## α-cristobalite SiO2(101) with 4.9 single silanols per nm², gain peak (mostly the antisymmetric Si-O stretch of O bonded to two Si) in the infrared difference spectrum (after less before, reacting groups only, field normal to the surface, 20 cm-1 line width) of the step O-H* + Si(nPr)Cl3 → O-SiCl3* + C3H8, 1.6 nm² cell
r²SCAN+rVV10 results
remark: not checked against measurements; the product may have lower forms
infrared intensity gained (per cell, as that of one line of the same height): 340 km/mol

## Si (001) (2×1 phase, H-capped elsewhere), gain peak (mostly the symmetric stretch of H bonded to B and Si) in the infrared difference spectrum (after less before, reacting groups only, field normal to the surface, 20 cm-1 line width) of the step B2H6(g) → BH3* + BH3(g) (at the two atoms of one dimer (bare Si and bare Ge)), slab model with a cell area of 2.4 nm²
r²SCAN+rVV10 results
remark: not checked against measurements; this method's intensities are noisy on Si and Ge, and weak ones by twofold or more; the product may have lower forms
infrared intensity gained (per cell, as that of one line of the same height): 9.8 km/mol

## β-Si3N4(0001) (NH2: 6.0 nm⁻², NH: 6.0 nm⁻²), gain peak (mostly the N-H stretch of hydrogen-bonded NH bonded to two Si; the higher in wavenumber of 2 such) in the infrared difference spectrum (after less before, reacting groups only, field normal to the surface, 20 cm-1 line width) of the step N-H* + SiMe2(NMe2)2 → N-SiMe2(NMe2)* + HNMe2, slab model with a cell area of 1.5 nm²
r²SCAN+rVV10 results
remark: not checked against measurements; the product may have lower forms
infrared intensity gained (per cell, as that of one line of the same height): 23 km/mol